Calculations on the reaction Ni(CH2CHCH2)2* → Ni(CH2CHCH2)(CH2CHCH)* + H* on Ni-terminated δ-Ni2Si(100) (axes b < a < c) precovered with 13.4 Si per nm² (1.05 nm² cell) with harmonic transition-state theory on optB88-vdW//rev-vdW-DF2 (remark: the same calculation in rev-vdW-DF2 missed its lab check on clean surfaces' barriers; the surface itself rearranges; may be too fast, as any rise to the separated fragments isn't counted) yield a log10 k_fwd (s⁻¹) at 200 °C of 1.4, a log10 k_fwd (s⁻¹) at 300 °C of 3.5, a log10 k_fwd (s⁻¹) at 400 °C of 4.9 and a log10 of the reactive sticking probability at 300 °C of 0.0.

With harmonic transition-state theory on rev-vdW-DF2, we obtain for the dissociation of adsorbed HI into adsorbed H and I on Mo(110) with 10.7 preadsorbed F atoms per nm² (surface cell area 1.12 nm²) (remark: this method missed its lab check on clean surfaces' barriers; an adsorbed state may be short-lived; the layer has a lower arrangement that the search missed; the layer rearranges into a higher form than its reference, and a lower one may exist; the saddle is mainly another motion than the bond's breaking) a log10 k_fwd (s⁻¹) at 200 °C of 13.0, a log10 k_fwd (s⁻¹) at 300 °C of 13.1 and a log10 k_fwd (s⁻¹) at 400 °C of 13.1.

With harmonic transition-state theory on rev-vdW-DF2, we obtain for SiH₃N(CH₃)₂(ads) → SiH₂N(CH₃)₂(ads) + H(ads) on Si-terminated TaSi₂(101̄2), CH₃-precovered at 7.9 nm⁻² (surface cell area 1.53 nm²) (remark: this method missed its lab check on clean surfaces' barriers; the surface itself rearranges; an adsorbed state may be short-lived; it may split as it lands; the layer has a lower arrangement that the search missed; may be too fast, as any rise to the separated fragments isn't counted) a log10 k_fwd (s⁻¹) at 200 °C of 0.9, a log10 k_fwd (s⁻¹) at 300 °C of 2.4 and a log10 k_fwd (s⁻¹) at 400 °C of 3.5.

Calculations on the reaction Al(CH3CH(CH2)CH3)F* → AlF* + CH3CH(CH2)CH3* on Al-terminated D023-ZrAl3(110) with harmonic transition-state theory on RPBE//rev-vdW-DF2 yield a log10 k_fwd (s⁻¹) at 200 °C of 6.7, a log10 k_fwd (s⁻¹) at 300 °C of 7.8, a log10 k_fwd (s⁻¹) at 400 °C of 8.5 and a log10(k_rev/s⁻¹) at 300 °C, per site at unit coverages of 10.4.

With harmonic transition-state theory on optB88-vdW//rev-vdW-DF2, we obtain for the surface reaction SiHI_ads → SiI_ads + H_ads on tetragonal MoSi₂(110) terminated by both Mo and Si atoms (remark: the same calculation in rev-vdW-DF2 missed its lab check on barriers; only an estimate, as no saddle converged; further bonds break past the saddle) a log10 k_fwd (s⁻¹) at 200 °C of 12.8, a log10 k_fwd (s⁻¹) at 300 °C of 12.7, a log10 k_fwd (s⁻¹) at 400 °C of 12.7 and a log10(k_rev/s⁻¹) at 300 °C, per site at unit coverages of 11.1.

Calculations on H₂O* → OH* + H* on Rh(211) precovered with 5.6 Cl/nm² (surface cell area 1.07 nm²) with harmonic transition-state theory on r2SCAN+rVV10//rev-vdW-DF2 (remark: the same calculation in rev-vdW-DF2 missed its lab check on clean surfaces' barriers; the slab's lower magnetic state isn't used) yield a log10 k_fwd (s⁻¹) at 200 °C of 1.7, a log10 k_fwd (s⁻¹) at 300 °C of 3.7, a log10 k_fwd (s⁻¹) at 400 °C of 5.0, a log10(k_rev/s⁻¹) at 300 °C, per site at unit coverages of 6.9 and a log10 of the reactive sticking probability at 300 °C, assuming no blocking by the layer of -4.6.

Calculations on the reaction Ru(Me-amd)2(CO)2* → Ru(Me-amd)(CO)2* + Me-amd* on Ru(10-15) precovered with 5.9 Al per nm² (1.69 nm² cell, Me-amd: N,N'-dimethylacetamidinate) with harmonic transition-state theory on optB88-vdW//rev-vdW-DF2 (remark: the same calculation in rev-vdW-DF2 missed its lab check on clean surfaces' barriers; DFT didn't follow the whole path; may be too fast, as any rise to the separated fragments isn't counted) yield a log10 k_fwd (s⁻¹) at 200 °C of 12.7, a log10 k_fwd (s⁻¹) at 300 °C of 12.8, a log10 k_fwd (s⁻¹) at 400 °C of 12.8 and a log10 of the reactive sticking probability at 300 °C of 0.0.

Calculations on the reaction Ti(N(CH3)2)2Cl2* → Ti(N(CH3)2)2Cl* + Cl* on Al-terminated Al3Ti(110) precovered with 5.0 C2H5 per nm² (surface cell area 1.4 nm²) with harmonic transition-state theory on optB88-vdW//rev-vdW-DF2 (remark: the same calculation in rev-vdW-DF2 missed its lab check on clean surfaces' barriers; only an estimate, as no saddle converged; may be too fast, as any rise to the separated fragments isn't counted) yield a log10 k_fwd (s⁻¹) at 200 °C of 0.5, a log10 k_fwd (s⁻¹) at 300 °C of 2.3, a log10 k_fwd (s⁻¹) at 400 °C of 3.6 and a log10 of the reactive sticking probability at 300 °C, assuming no blocking by the layer of -9.6.

With harmonic transition-state theory on RPBE//rev-vdW-DF2, we obtain for the reaction HfCpCl3* → HfCl3* + (Cp)* on Hf/N-terminated HfN(100) (remark: DFT didn't follow the whole path) a log10 k_fwd (s⁻¹) at 200 °C of 5.2, a log10 k_fwd (s⁻¹) at 300 °C of 6.6, a log10 k_fwd (s⁻¹) at 400 °C of 7.6, a log10(k_rev/s⁻¹) at 300 °C, per site at unit coverages of 8.7 and a log10 of the reactive sticking probability at 300 °C of -0.6.

Calculations on the reaction CH2CHCC* → CHCHCC* + H* on Si/Ti-terminated C54-TiSi2(131) (axes a < b < c) with harmonic transition-state theory on r2SCAN+rVV10//rev-vdW-DF2 (remark: the same calculation in rev-vdW-DF2 missed its lab check on barriers) yield a log10 k_fwd (s⁻¹) at 200 °C of 7.0, a log10 k_fwd (s⁻¹) at 300 °C of 7.9, a log10 k_fwd (s⁻¹) at 400 °C of 8.6 and a log10(k_rev/s⁻¹) at 300 °C, per site at unit coverages of 9.6.

Calculations on the reaction HfCp2* → Hf(cyclo[CCHCHCHCH])(Cp)* + H* on Si-terminated HfSi(210) (axes b < c < a) with harmonic transition-state theory on rev-vdW-DF2 (remark: this method missed its lab check on barriers) yield a log10 k_fwd (s⁻¹) at 200 °C of 9.5, a log10 k_fwd (s⁻¹) at 300 °C of 10.1, a log10 k_fwd (s⁻¹) at 400 °C of 10.5 and a log10(k_rev/s⁻¹) at 300 °C, per site at unit coverages of 4.3.

With harmonic transition-state theory on RPBE//rev-vdW-DF2, we obtain for *CCCHCHO → *CCCHCO + *H over Ir(100) a log10 k_fwd (s⁻¹) at 200 °C of 10.5, a log10 k_fwd (s⁻¹) at 300 °C of 11.0, a log10 k_fwd (s⁻¹) at 400 °C of 11.4 and a log10(k_rev/s⁻¹) at 300 °C, per site at unit coverages of 5.7.

With harmonic transition-state theory on r2SCAN+rVV10//rev-vdW-DF2, we obtain for the reaction SiH2Cl2* → SiH2Cl* + Cl* on Ru/Si-terminated CsCl-type RuSi(110) precovered with 12.3 O per nm² (0.97 nm² cell) (remark: the same calculation in rev-vdW-DF2 missed its lab check on clean surfaces' barriers; the surface itself rearranges; it may split as it lands; the layer has a lower arrangement that the search missed; the layer rearranges into a higher form than its reference, and a lower one may exist; the search may have missed a lower arrangement of the layer; may include a further rebuilding of the surface; only an estimate, as no saddle converged) a log10 k_fwd (s⁻¹) at 200 °C of -8.1, a log10 k_fwd (s⁻¹) at 300 °C of -4.6 and a log10 k_fwd (s⁻¹) at 400 °C of -2.1.

With harmonic transition-state theory on r2SCAN+rVV10//rev-vdW-DF2, we obtain for SiH₃Cl(a) → SiH₂Cl(a) + H(a) on Si-terminated Mo₃Si(110) predosed to a coverage of 17.7 F atoms/nm² (surface cell area 1.35 nm²) (remark: the same calculation in rev-vdW-DF2 missed its lab check on clean surfaces' barriers; the surface itself rearranges; the layer rearranges into a higher form than its reference, and a lower one may exist) a log10 k_fwd (s⁻¹) at 200 °C of -24.0, a log10 k_fwd (s⁻¹) at 300 °C of -17.9, a log10 k_fwd (s⁻¹) at 400 °C of -13.6, a log10(k_rev/s⁻¹) at 300 °C, per site at unit coverages of -0.4 and a log10 of the reactive sticking probability at 300 °C, assuming no blocking by the layer of -30.7.

With harmonic transition-state theory on rev-vdW-DF2, we obtain for the AlH(CH₃)₂I* + Cu* → Al(CH₃)₂I* + CuH* step on Al/Cu-terminated η2-phase CuAl(001) in the b < c < a axis setting (remark: this method missed its lab check on barriers; the saddle is only one stage's, and another may be higher; the barrier may be too low, as DFT didn't follow the whole path; DFT didn't follow the whole path) a log10 k_fwd (s⁻¹ per site, unit coverages) at 200 °C of 10.0, a log10 k_fwd (s⁻¹ per site, unit coverages) at 300 °C of 10.3, a log10 k_fwd (s⁻¹ per site, unit coverages) at 400 °C of 10.5 and a log10(k_rev/s⁻¹) at 300 °C, per site at unit coverages of 6.4.

Calculations on the reaction CuO(iPr-amd)* → CuO* + iPr-amd* on Cu(111) (iPr-amd: N,N'-diisopropylacetamidinate) with harmonic transition-state theory on rev-vdW-DF2 (remark: this method missed its lab check on barriers; the saddle has no imaginary mode on a rigid slab) yield a log10 k_fwd (s⁻¹) at 200 °C of 3.6, a log10 k_fwd (s⁻¹) at 300 °C of 5.2, a log10 k_fwd (s⁻¹) at 400 °C of 6.3 and a log10(k_rev/s⁻¹) at 300 °C, per site at unit coverages of 11.2.

Calculations on the reaction Al(Me-amd)(CH3)2* → Al(Me-amd)(CH3)* + CH3* on Al-terminated θ-CuAl2(001) (Me-amd: N,N'-dimethylacetamidinate) with harmonic transition-state theory on RPBE//rev-vdW-DF2 (remark: the barrier may be far too high, as the top wasn't joined to the reactant; no saddle, as the path falls straight to the products) yield a log10 k_fwd (s⁻¹) at 200 °C of 2.8, a log10 k_fwd (s⁻¹) at 300 °C of 4.3, a log10 k_fwd (s⁻¹) at 400 °C of 5.4, a log10(k_rev/s⁻¹) at 300 °C, per site at unit coverages of 0.8 and a log10 of the reactive sticking probability at 300 °C of -17.4.

Calculations on the reaction Si2H6* → SiH3SiH2* + H* on Si-terminated CoSi2(111) precovered with 0.7 iPr-dad per nm² (1.49 nm² cell, iPr-dad: 1,4-diisopropyl-1,4-diazabutadiene) with harmonic transition-state theory on optB88-vdW//rev-vdW-DF2 (remark: the same calculation in rev-vdW-DF2 missed its lab check on clean surfaces' barriers) yield a log10 k_fwd (s⁻¹) at 200 °C of 6.4, a log10 k_fwd (s⁻¹) at 300 °C of 7.4, a log10 k_fwd (s⁻¹) at 400 °C of 8.1, a log10(k_rev/s⁻¹) at 300 °C, per site at unit coverages of 0.7 and a log10 of the reactive sticking probability at 300 °C, assuming no blocking by the layer of -3.0.

With harmonic transition-state theory on r2SCAN+rVV10//rev-vdW-DF2, we obtain for the reaction SiHF* → SiF* + H* on Si-terminated Mo5Si3(110) (remark: the same calculation in rev-vdW-DF2 missed its lab check on barriers; the barrier may be too low, as DFT didn't follow the whole path) a log10 k_fwd (s⁻¹) at 200 °C of 8.0, a log10 k_fwd (s⁻¹) at 300 °C of 8.8, a log10 k_fwd (s⁻¹) at 400 °C of 9.3 and a log10(k_rev/s⁻¹) at 300 °C, per site at unit coverages of 6.7.

With harmonic transition-state theory on r2SCAN+rVV10//rev-vdW-DF2, we obtain for the reaction Al(EtCp)* → Al* + (EtCp)* on Al/Ru-terminated RuAl(110) (remark: the same calculation in rev-vdW-DF2 missed its lab check on barriers; the barrier may be too low, as DFT didn't follow the whole path; DFT didn't follow the whole path; the slab's lower magnetic state isn't used) a log10 k_fwd (s⁻¹) at 200 °C of 5.5, a log10 k_fwd (s⁻¹) at 300 °C of 6.7, a log10 k_fwd (s⁻¹) at 400 °C of 7.6, a log10(k_rev/s⁻¹) at 300 °C, per site at unit coverages of 4.8 and a log10 of the reactive sticking probability at 300 °C of 0.0.

Calculations on the reaction H2* → 2 H* on Si-terminated tetragonal WSi2(112) precovered with 12.1 Si per nm² (surface cell area 1.24 nm²) with harmonic transition-state theory on optB88-vdW//rev-vdW-DF2 (remark: the same calculation in rev-vdW-DF2 missed its lab check on clean surfaces' barriers; the surface itself rearranges) yield a log10 k_fwd (s⁻¹) at 200 °C of 0.4, a log10 k_fwd (s⁻¹) at 300 °C of 2.0, a log10 k_fwd (s⁻¹) at 400 °C of 3.1, a log10(k_rev/s⁻¹) at 300 °C, per site at unit coverages of 1.0 and a log10 of the reactive sticking probability at 300 °C of -9.5.

With harmonic transition-state theory on RPBE//rev-vdW-DF2, we obtain for the reaction TiI4* → TiI3* + I* on Al-terminated γ-TiAl(110) precovered with 17.5 Al per nm² (surface cell area 1.37 nm²) (remark: an adsorbed state may be short-lived; it may split as it lands; may be too fast, as any rise to the separated fragments isn't counted; DFT didn't follow the whole path) a log10 k_fwd (s⁻¹) at 200 °C of 12.0, a log10 k_fwd (s⁻¹) at 300 °C of 12.1 and a log10 k_fwd (s⁻¹) at 400 °C of 12.1.

Calculations on the bond scission of adsorbed Ni(PF₃)₃ that gives Ni(PF₃)₂* and PF₃* on the Al-terminated (101̄1) surface of Ni₂Al₃ with harmonic transition-state theory on r2SCAN+rVV10//rev-vdW-DF2 (remark: the same calculation in rev-vdW-DF2 missed its lab check on barriers; no saddle was found on the path) yield a log10 k_fwd (s⁻¹) at 200 °C of 13.0, a log10 k_fwd (s⁻¹) at 300 °C of 13.1 and a log10 k_fwd (s⁻¹) at 400 °C of 13.1.

Calculations on removal of O from PtO(cod)* to leave Pt(cod)* on Pt(111), with O adsorbed on the surface (cod: 1,5-cyclooctadiene) with harmonic transition-state theory on RPBE//rev-vdW-DF2 yield a log10 k_fwd (s⁻¹) at 200 °C of 10.2, a log10 k_fwd (s⁻¹) at 300 °C of 10.6, a log10 k_fwd (s⁻¹) at 400 °C of 10.9 and a log10(k_rev/s⁻¹) at 300 °C, per site at unit coverages of 6.5.